Simulation summary

tetragonal In2Zn(101) (I4/mcm, #140), film 10.8 angstroms in thickness
functional: GGA-PBE
E_surf: 0.5 J/m2

rhombohedral AlAgAu (R3m, #160)
functional: r2SCAN+rVV10
density of states N(E) averaged over approximately EF ± 0.2 eV: 0.239 states/eV per atom
average band velocity magnitude at EF: 11.08 10⁵ m/s

orthorhombic Sc2BiN3(010) (Immm, #71), film 7.2 angstroms in thickness
functional: HSE
calculated band gap Eg: 0.9 eV

A15 Nb3Ge (Pm-3n, #223), neutral niobium-site vacancy, cell size N_atoms = 32
functional: GGA-PBEsol
density of states N(E) averaged over approximately EF ± 0.4 eV: 0.982 states/eV per atom

Si3GeC2 (Cc)
functional: PBE+D3(BJ)
calculated lowest direct band-gap energy E_dir: 0.176 eV

trigonal ZrHfSe2Te2 (P3m1, #156), neutral zirconium-site vacancy, cell size N_atoms = 24
functional: r2SCAN+D3(BJ)
remark: doubtful: the cell, or its vacuum, may be too small for this result
density of states N(E) averaged over approximately EF ± 0.4 eV: 0.189 states/eV per atom

Li5Bi (R32), (10-10) surface, 9.1 Å film
functional: vdW-DF-cx
calculated band gap Eg: 0.0 eV

tetragonal GaAgAuCo(110) (P4mm, #99), film 4.1 angstroms in thickness
functional: vdW-DF-C09
vacuum work function: 4.6 eV

rhombohedral GeSb2Te4 (R3m, #160), ultrathin sheet, 2-layer
functional: LDA
energy of cleavage: 0.4 J/m2

tetragonal WAg4O4(110) (I4/mmm, #139), film 9.9 angstroms in thickness
functional: GGA-PBE
VBM depth below vacuum: 4.8 eV

Ti2HfCN2 (Imm2)
functional: PET-OMat-S (machine-learned potential)
remark: without LO-TO splitting
ω_max(Γ): 659 cm^-1

HfSnS4 (C2/m), sheet, 1 layer
functional: PBE+D3(BJ)
VBM depth below vacuum: 6.5 eV

TiGeSi2C2Sn2 (P3m1)
functional: SevenNet-l3i5 (machine-learned potential)
elastic constant C11: 111.4 GPa
elastic constant C12: 60.43 GPa
elastic constant C13: 65.09 GPa
elastic constant C33: 178.0 GPa
elastic constant C44: -1.19 GPa
ω_max(Γ) of the simulation cell: 892.0 cm^-1

tetragonal CuO(101) (P4_2/mmc, #131), film 7.6 angstroms in thickness
functional: GGA-PBEsol
density of states N(E) averaged over approximately EF ± 0.2 eV: 0.689 states/eV per atom

Al3NAs2 (I-4m2), (100) surface, 7.5 Å film
functional: GGA-PBE
average nearest-neighbour interatomic distance: 2.165 angstrom
slab thickness d between the centres of the outermost atoms: 6.427 angstrom
shortest interatomic distance d_min: 1.876 angstrom

trigonal Al6As2PSb3 (P31m, #157)
functional: GGA-PBEsol
D_calc: 3.839 g/cm³
average nearest-neighbour interatomic distance: 2.482 angstrom
length of lattice vector a: 7.186 angstrom
lattice parameter c: 6.849 angstrom
mean As–neighbor distance (4 nearest neighbors): 2.516 angstrom
mean P–neighbor distance (4 nearest neighbors): 2.425 angstrom